formula, space group, method, result
CsUZrTe5, No. 51, r2SCAN+rVV10, 5p orbital population per Cs atom (occupied states) 6.0; centroid of the occupied Cs 5p PDOS (EF = 0) -8.63 eV; 6d orbital population per U atom (occupied states) 2.5; 5f orbital population per U atom (occupied states) 2.9; centroid of the occupied U 5f PDOS (EF = 0) -0.63 eV; 4d orbital population per Zr atom (occupied states) 3.0
Ni3Mn(PO4)4, No. 6, r2SCAN+U, 3d orbital population per Ni atom (occupied states) 8.1; centroid of the occupied Ni 3d PDOS (EF = 0) -3.13 eV; 3d orbital population per Mn atom (occupied states) 4.8; centroid of the occupied Mn 3d PDOS (EF = 0) -4.65 eV; 3p orbital population per P atom (occupied states) 1.0; centroid of the occupied P 3p PDOS (EF = 0) -5.59 eV
Ba3Bi2F, No. 63, r2SCAN+rVV10, 5p orbital population per Ba atom (occupied states) 6.0; centroid of the occupied Ba 5p PDOS (EF = 0) -13.75 eV; 6s orbital population per Bi atom (occupied states) 1.9; centroid of the occupied Bi 6s PDOS (EF = 0) -9.76 eV; 6p orbital population per Bi atom (occupied states) 4.6; centroid of the occupied Bi 6p PDOS (EF = 0) -1.20 eV
BaPdGe3, No. 63, DFT (r2SCAN), 5p orbital population per Ba atom (occupied states) 5.9; centroid of the occupied Ba 5p PDOS (EF = 0) -13.56 eV; 4d orbital population per Pd atom (occupied states) 9.3; centroid of the occupied Pd 4d PDOS (EF = 0) -3.58 eV; 4s orbital population per Ge atom (occupied states) 1.6; centroid of the occupied Ge 4s PDOS (EF = 0) -8.32 eV
C15H22AlNO, No. 2, r2SCAN+rVV10, 2p orbital population per N atom (occupied states) 3.6; normalized first moment of the occupied N 2p projected density of states about the VBM -2.97 eV; 1s orbital population per H atom (occupied states) 0.7; normalized first moment of the occupied H 1s projected density of states about the VBM -5.11 eV; 3p orbital population per Al atom (occupied states) 1.2; normalized first moment of the occupied Al 3p projected density of states about the VBM -3.51 eV
CaAg2Au10, No. 69, DFT (r2SCAN), 4d orbital population per Ag atom (occupied states) 9.8; centroid of the occupied Ag 4d PDOS (EF = 0) -4.81 eV; 5d orbital population per Au atom (occupied states) 9.8; centroid of the occupied Au 5d PDOS (EF = 0) -4.18 eV
GaSn, Pm-3m, DFT (r2SCAN), 4s orbital population per Ga atom (occupied states) 1.5; centroid of the occupied Ga 4s PDOS (EF = 0) -5.05 eV; 4p orbital population per Ga atom (occupied states) 1.7; centroid of the occupied Ga 4p PDOS (EF = 0) -4.23 eV; 5s orbital population per Sn atom (occupied states) 1.5; centroid of the occupied Sn 5s PDOS (EF = 0) -6.46 eV
Cd3AsI2Cl, No. 6, r2SCAN+rVV10, 5p orbital population per I atom (occupied states) 5.6; normalized first moment of the occupied I 5p projected density of states about the VBM -2.28 eV; 3p orbital population per Cl atom (occupied states) 5.7; normalized first moment of the occupied Cl 3p projected density of states about the VBM -3.45 eV